First-principles data

InGaZnO₄ in the amorphous state, O atom (bonded to 2 In, 1 Ga and 1 Zn; 2.79 Å from the defect) at an O vacancy (charge 0; the missing O was bonded to 1 In and 2 Zn; nearest metals Zn at 1.9 Å, In at 1.9 Å, Zn at 2.3 Å, Ga at 2.8 Å and Ga at 3.0 Å)
functional: DFT-r2SCAN
remark: not checked against measurements; a learned potential made the glass; with the core hole its sign may differ
ΔEB(O 1s, initial state) with respect to the pristine-film O average: 0.23 eV
initial-state oxygen 1s core-electron binding energy minus that of the same atom without the defect: -0.17 eV

uncovered, distorted (100) face of TaN in its cubic phase, surface Ta atom (bonded to 5 N, and to C of the adsorbate; 0.5 Å below the adsorbate-free surface's top heavy atom) beside reacted acetylacetone (enol) (split into C5H7O (on Ta) and OH (on Ta)), coverage 0.65 per nm²
functional: r2SCAN on r2SCAN+rVV10 geometries
remark: the thin slab distorts; the surface is metastable, as it has a lower form; other products may be lower
Ta Bader charge (ground state): 1.88 e
atoms-in-molecules (AIM) charge on Ta with the core vacancy present and its charge counted: 1.38 e

amorphous Al₂O₃ surface with an OH density of 7.2 nm⁻², MoO2Br2 adsorbed on a full inhibitor layer of (dimethylamino)trimethylsilane (bound by SiMe3(NMe2) + H* → SiC3H9* + C2H7N; 2.7 per nm²), less one molecule per cell,, 1.11 nm² cell, gas at 10 Pa
functional: transition-state theory on HSE06-D3(BJ)//r2SCAN+rVV10
remark: not checked against measurements; one patch of a glass that a learned potential made; the slab has a lower form; with estimated vibrations
log10 θeq of the intact molecule at 400 °C, neglecting reactions: -1.3

the reaction Ni(iPr-amd)* + H* → Ni* + HiPr-amd* on Ni/Si-terminated NiSi(111), HiPr-amd: N,N'-diisopropylacetamidine, iPr-amd: N,N'-diisopropylacetamidinate
functional: rev-vdW-DF2
remark: this method missed its lab check; no saddle was found on the path
Ea along the proposed path (from separately adsorbed reactants): 1.92 eV

fluorine-terminated rutile SnO₂(110) at 9.3 F nm⁻², reaction Sn* + 4 F* + 2 HCl(g) → Sn vacancy + SnF2Cl2(g) + 2 HF(g) at a top Sn atom (originally bonded to 5 O and 1 F), 1.29 nm² cell
functional: rev-vdW-DF2//r2SCAN+rVV10
remark: r2SCAN+rVV10 missed its lab check on which materials etch; sensitive to the slab's thickness
overall ΔE per removed atom: 3.90 eV

α-cristobalite SiO₂(101) with a surface Si–CH₃ density of 4.9 nm⁻², N atom (in N2O; bonded to N and O) of reacted N2O (turned into CH3N2O (with CH3 from the slab, on Si)), coverage 0.61 per nm²
functional: r2SCAN on r2SCAN+rVV10 geometries
remark: other products may be lower
N Bader charge (ground state): 0.12 e

bare Cu(111), surface Cu atom (bonded to 2 H and 9 Cu; 0.1 Å above the adsorbate-free surface's top heavy atom; one of 2 alike) beside reacted H2 (split into 2 × H (on Cu)), coverage 1.14 per nm²
functional: PBEsol ΔSCF on r2SCAN+rVV10 geometries
remark: other products may be lower
Cu 2p3/2 core-electron binding energy (CEBE) from EF on a scale anchored to one measured line: 932.77 eV
copper 2p3/2 core-electron binding energy shift (ΔCEBE) from the same level in the substrate: -0.04 eV

bare Ru(0001), reaction RuO4 → RuO3* + O* at a full inhibitor layer of ethanethiol (bound by EtSH → C2H5S* + ½ H2; 6.3 per nm²), 1.57 nm² cell
functional: r2SCAN+rVV10
remark: the inhibitors move aside, over an unknown barrier
shorter of the two reacting Ru-O distances at the TS: 2.02 angstrom
max of the two reacting Ru-O distances at the TS: 2.54 angstrom

F on O's site in amorphous In-Ga oxide (In:Ga = 1:1), mean over sites, Fermi level at the conduction band minimum, against ½F2 and ½O2
functional: DFT-r2SCAN
remark: a learned potential made the glass; not checked against measurements; some sites trap no further electrons
ΔEf (charge +1): -0.89 eV

monoclinic HfO₂, Hᵢ–N(O) pair, charge 0, at a 3-fold site of O, C1 symmetry, local vibrational mode: the 2nd highest of 2, a bend or wag of H across its bond to N
functional: DFT-r2SCAN
harmonic vibrational frequency: 909 1/cm
harmonic frequency ω with nitrogen-15 substituted for the defect's nitrogen-14 atom: 905 1/cm

an extra O atom in amorphous W4N, in one cell, at the highest saddle of the easiest endless path, with nearby atoms W 2.00, W 2.00, W 2.10, W 2.11 Å away, without zero-point energy
functional: RPBE on rescaled r2SCAN geometries
remark: not checked against measurements; for H in metallic glasses such barriers are mostly above the measured ones; a learned potential made the glass
Ea,perm (per atom, vs. triplet O₂ gas): -0.33 eV

the reaction cyclo[CH2CH2CH2CH2CH]* → cyclo[CH2CH2CH2CHCH]* + H* on Mo(110)
functional: r2SCAN+rVV10//rev-vdW-DF2
remark: not checked against measurements
surface reaction energy ΔE, each adsorbate in its own cell: -0.69 eV

aqueous reaction H2O2 + H12Si6 (SMILES [SiH2]1[SiH2][SiH2][SiH2][SiH2][SiH2]1) → H2O + H12OSi6 (SMILES O1[SiH2][SiH2][SiH2][SiH2][SiH2][SiH2]1), undissociated molecules at 1 mol/L in pure water, no explicit solvent
functional: DLPNO-CCSD(T)/CBS//B3LYP-D4 plus ωB97M-V/SMD solvation
remark: checked against only a few measurements
Gibbs free energy of reaction at 25 °C: -483.4 kJ/mol

a-InGaZnO (In:Ga:Zn = 1:2:1), In atom (bonded to 5 O; to 6 O without the defect; 3.41 Å from the defect) at an O vacancy (charge +2; the missing O was bonded to 2 In and 1 Ga; nearest metals Ga at 2.0 Å, In at 2.0 Å, In at 2.9 Å, In at 3.4 Å and Ga at 3.5 Å)
functional: DFT-r2SCAN
remark: such values missed their lab check, which had only other elements; a learned potential made the glass; includes a lasting rearrangement of the glass
QCC C_Q for In-115: -276 MHz
quadrupole asymmetry parameter η: 0.42

model native oxide of W: a-WO₃, 4.1 OH nm⁻², reaction O-H* + Hf(NMe2)4 → O-Hf(NMe2)3* + HNMe2 (Hf(NMe2)4 = tetrakis(dimethylamido)hafnium) at a full inhibitor layer of acetic acid (bound by AcOH + OH* → C2H3O2* + H2O; 3.4 per nm²), less one molecule per cell,, 1.46 nm² cell
functional: optB88-vdW//r2SCAN+rVV10
remark: not checked against measurements; from a constrained structure, not a true saddle; may be too low, as electrons probably enter the slab's coarsely sampled conduction band; one patch of a glass that a learned potential made; the constraint may raise the top
apparent activation energy relative to the separated reactants: -0.97 eV
reaction barrier from the adsorbed state: 0.73 eV
shift of the transition-state energy by the inhibitor, inhibited less uninhibited surface, each at its best site: 0.49 eV

4H-SiC [P63mc], P on C's site next to interstitial H, 4H polytype, charge +1, spin 1/2, on the hexagonal site of C, about Cs symmetry, nucleus: C with 4 Si at 1.85 to 1.89 Å, 3.69 Å from the atom with the most spin
functional: r2SCAN on HSE06 geometries
remark: this charge is never the stable one; in a test radical the isotropic part was over 25% off the all-electron value
isotropic ¹³C hyperfine coupling constant: 30.0 MHz
¹³C anisotropic hyperfine parameter b (A∥ = a + 2b): 3.34 MHz

β-Si₃N₄, N(Si), net spin 0 μB at charge -1 and 1 μB at charge -2
functional: DD-r2SCAN
mass-weighted lattice relaxation ΔQ between the -1 and -2 charge states: 1.24 amu^½ Å
maximum atomic displacement between charge states -1 and -2: 0.24 angstrom

Ge:P (Fd-3m, [P] = 8.1×10²⁰ cm⁻³, 1.85% of Ge sites), periodic array of neutral dopants, at the undoped r2SCAN lattice, no spin-orbit coupling, conduction band edge taken at L
functional: LAK on r2SCAN geometries
remark: the same calculation in HSE06 missed its lab check
calculated band gap change of the undoped host at the same electron concentration in a jellium background: -0.008 eV

gaseous ZrCp(NH2)3⁻, doublet, anion of: triamido(cyclopentadienyl)zirconium
functional: ωB97X-D3(BJ)
remark: more diffuse functions might bind the anion more; the ion is at best metastable
stockholder (Hirshfeld) charge on Zr: 0.41 e
Cp ligand charge (Hirshfeld): -0.40 e
minimum Hirshfeld charge of any NH2 ligand: -0.35 e
maximum Hirshfeld charge among the amido ligands: -0.31 e
Hirshfeld spin population on the Zr atom: 0.68
Hirshfeld spin population of the cyclopentadienyl (Cp) group: 0.18

wurtzite AlN with Be on 16.7% of the cation sites and Ge on 16.7% of the cation sites, stress-free, one quasi-random Al32Be8Ge8N48 cell
functional: r2SCAN+rVV10
remark: the same calculation in HSE06 missed its lab check
calculated bandgap energy (counting any defect levels): 3.5 eV

reaction Ir(acac)3(g) + 24 N2O(g) → Ir(s) + 15 CO2(g) + 21/2 H2(g) + 24 N2(g), acac: acetylacetonate
functional: optB88-vdW//rev-vdW-DF2
remark: this method missed its lab check, putting depositions too far uphill
ΔE_elec of reaction: -54.54 eV
reaction free energy ΔG(T = 200 °C, pi = 1 bar for each gas): -73.88 eV
reaction free energy ΔG(T = 300 °C, pi = 1 bar for each gas): -77.25 eV
reaction free energy ΔG(T = 400 °C, pi = 1 bar for each gas): -80.69 eV

reaction CH3C(CH2)CH2* → tmm* + H* on Mo/N-terminated β-Mo2N(001), tmm: trimethylenemethane
functional: rev-vdW-DF2
remark: this method missed its lab check
activation energy from the adsorbed reactant: 0.27 eV

TaC [Fm-3m]
functional: DFT-r2SCAN
unit-cell edge length a: 4.462 angstrom
formation energy (against diamond): -0.7 eV atom⁻¹
experimental value: a = 4.454 Å (cubic)

the aqueous conversion of [NbO(C2H4NO2)(OH)3]⁻ (distorted octahedral, singlet, ligand bound by 1 amine N and 1 carboxyl O) to [NbO2(C2H4NO2)(OH)]⁻ (trigonal bipyramidal, singlet, ligand bound by 1 amine N and 1 carboxyl O), balanced by liquid water; ligand, in any protonation state: glycinate
functional: ωB97M-V/SMD//B3LYP-D4 with no outer waters
remark: not checked against measurements
change in standard Gibbs free energy at 25 °C: 15.7 kJ/mol

the gas-phase reaction BH2OC(CF3)(CHC(CF3)(O)) → BOC(CF3)(CHC(CF3)(O)) + H2
functional: optB88-vdW//PBE0-D3(BJ)
remark: not checked against measurements
heat of reaction, ΔH, at 298 K: 201.0 kJ/mol

zinc-blende AlP, Oᵢ, charge -2, no free-carrier scattering, 1e20 defects/cm³
functional: PBEsol (partly with r2SCAN force constants) + T-matrix and Boltzmann transport
remark: the same calculation in r2SCAN missed its lab check on dopants that give free carriers; the defect's scattering is probably a little low
phonon thermal conductivity degradation (T = 300 K): 48 %
1/κ_defective − 1/κ_pristine at 300 K: 11 m K/kW

V₂GeC MAX phase, r2SCAN structure
functional: r2SCAN + spin-orbit coupling + Boltzmann transport with a constant relaxation time
remark: the same calculation in r2SCAN missed its lab check on Hall coefficients for a constant mean free path; the mean Hall coefficient's sign depends on the scattering that is assumed
ordinary RH (B ∥ a, B → 0, 295 K): -0.616 ×10⁻¹⁰ m³/C
ordinary weak-field Hall coefficient at 295 K with the field along the c axis (negative for electron-like carriers): -0.507 ×10⁻¹⁰ m³/C
ordinary Hall coefficient R0 in the weak-field limit at 295 K, averaged over directions (negative for electron-like carriers): -0.579 ×10⁻¹⁰ m³/C

2×1-reconstructed clean Ge(001), reaction PH3(g) → PH2* + H* (dissociative adsorption; PH2 goes to the Ge atom and H to the P atom) at the two atoms of one dimer (bare Ge and bare P), 2.56 nm² cell
functional: RPBE//r2SCAN+rVV10
remark: r2SCAN+rVV10 missed its lab check on barriers
TS energy vs. separated reactants: 0.44 eV
activation energy for the back reaction: 1.23 eV

Ba-site-substituted BaTiO₃ in the perovskite structure (3 Ca per 8 f.u.), one quasi-random cell, stress-free, space group Pmm2
functional: r2SCAN+rVV10
remark: not checked against measurements
proportion of the valence band edge derived from oxygen states: 0.99
Ti contribution to the conduction band minimum: 0.96

gaseous Ru(iPr-amd)3, iPr-amd: N,N'-diisopropylacetamidinato
functional: PBE0-D3(BJ)
shortest center-to-ligand Ru-N distance: 2.082 angstrom
largest Ru-N separation between central Ru and a ligand N: 2.095 angstrom
IAO charge on the central Ru: 1.01 e
atoms-in-molecules (AIM) charge of the central Ru atom: 1.40 e

interstitial N at the Σ5 (210)[001] symmetric tilt grain boundary in CsCl-type RuAl, 0.84 solute atoms per nm²
functional: PBEsol + Landauer transport
remark: the same calculation in r2SCAN missed its lab check on pure metals' clean boundaries; may not be converged
solute-induced increase in specific grain boundary resistance: 0.2 fΩ m²
RA product: 1.90 fΩ m²
mean electron reflectance: 71.8 %
Landauer conductance per unit area: 0.3775 ×10¹⁵ S/m²

Ag–Lu pair (neutral atoms, isolated), lowest electronic state found, relative to the separate atoms
functional: scalar-relativistic r2SCAN
remark: not checked against measurements
pair potential V(r) at r = 1.5 Å: 23.89 eV
pair potential V(r) at r = 1.6 Å: 15.12 eV
pair potential V(r) at r = 1.8 Å: 5.590 eV
pair potential V(r) at r = 2 Å: 1.303 eV
pair potential V(r) at r = 2.2 Å: -0.663 eV
pair potential V(r) at r = 2.4 Å: -1.539 eV